* Pd2CuAl [P4/mmm]: r2SCAN meta-GGA electrons per atom (filled shells, Pd 4d) 9.4, band centre from the Fermi level (filled shells, Pd 4d) -3.71 eV, electrons per atom (filled shells, Cu 3d) 9.8, band centre from the Fermi level (filled shells, Cu 3d) -2.48 eV, electrons per atom (filled shells, Al 3p) 2.2, band centre from the Fermi level (filled shells, Al 3p) -4.32 eV
* C12H13BN8 [P21]: r²SCAN+rVV10 electrons per atom (filled shells, N 2p) 3.6, band centre from the valence band top (filled shells, N 2p) -4.91 eV
* InGa4Al [C2/m]: r2SCAN meta-GGA electrons per atom (filled shells, Ga 4p) 2.0, band centre from the Fermi level (filled shells, Ga 4p) -3.78 eV, electrons per atom (filled shells, Al 3p) 1.8, band centre from the Fermi level (filled shells, Al 3p) -4.54 eV
* RhSc3Te2Zr3 [P-62m]: r2SCAN meta-GGA electrons per atom (filled shells, Sc 3d) 1.9, band centre from the Fermi level (filled shells, Sc 3d) -1.52 eV, electrons per atom (filled shells, Zr 4d) 3.2, band centre from the Fermi level (filled shells, Zr 4d) -1.74 eV, electrons per atom (filled shells, Rh 4d) 8.2, band centre from the Fermi level (filled shells, Rh 4d) -3.31 eV
* IIn2O8Tl [Cmmm]: r2SCAN meta-GGA electrons per atom (filled shells, Tl 6s) 0.8, band centre from the valence band top (filled shells, Tl 6s) -5.13 eV, electrons per atom (filled shells, Tl 6p) 0.7, band centre from the valence band top (filled shells, Tl 6p) -2.94 eV, electrons per atom (filled shells, In 5s) 0.5, band centre from the valence band top (filled shells, In 5s) -5.08 eV
* Zr3RuCu2 [P-3m1]: r2SCAN meta-GGA electrons per atom (filled shells, Zr 4d) 3.1, band centre from the Fermi level (filled shells, Zr 4d) -2.27 eV, electrons per atom (filled shells, Ru 4d) 7.4, band centre from the Fermi level (filled shells, Ru 4d) -2.63 eV, electrons per atom (filled shells, Cu 3d) 9.6, band centre from the Fermi level (filled shells, Cu 3d) -3.37 eV
* AuV3 [Cmmm]: r2SCAN meta-GGA electrons per atom (filled shells, V 3d) 3.9, band centre from the Fermi level (filled shells, V 3d) -1.56 eV, electrons per atom (filled shells, Au 5d) 9.6, band centre from the Fermi level (filled shells, Au 5d) -5.37 eV
* CoCr2MnSe6 [R3]: r2SCAN meta-GGA electrons per atom (filled shells, Se 4p) 4.6, band centre from the Fermi level (filled shells, Se 4p) -3.28 eV
* CaCdPb [P-62m]: r2SCAN meta-GGA electrons per atom (filled shells, Cd 4d) 10, band centre from the Fermi level (filled shells, Cd 4d) -9.46 eV, electrons per atom (filled shells, Pb 6s) 1.8, band centre from the Fermi level (filled shells, Pb 6s) -8.99 eV, electrons per atom (filled shells, Pb 6p) 4.2, band centre from the Fermi level (filled shells, Pb 6p) -2.15 eV
* Cl6UY [R-3]: r²SCAN+U electrons per atom (filled shells, Y 4d) 1.5, electrons per atom (filled shells, U 6d) 1.6, electrons per atom (filled shells, U 5f) 3.2, band centre from the valence band top (filled shells, U 5f) -0.07 eV, electrons per atom (filled shells, Cl 3p) 5.4, band centre from the valence band top (filled shells, Cl 3p) -3.94 eV
* MoNa2O4Rb [I-42m]: r²SCAN+U electrons per atom (filled shells, Rb 4p) 5.9, band centre from the valence band top (filled shells, Rb 4p) -11.99 eV, electrons per atom (filled shells, Mo 4d) 3.7, band centre from the valence band top (filled shells, Mo 4d) -5.62 eV, electrons per atom (filled shells, O 2p) 5.0, band centre from the valence band top (filled shells, O 2p) -4.52 eV
* InNi2Sr [Pmma]: r2SCAN meta-GGA electrons per atom (filled shells, Ni 3d) 8.9, band centre from the Fermi level (filled shells, Ni 3d) -1.59 eV, electrons per atom (filled shells, In 5s) 1.5, band centre from the Fermi level (filled shells, In 5s) -5.69 eV, electrons per atom (filled shells, In 5p) 2.6, band centre from the Fermi level (filled shells, In 5p) -2.20 eV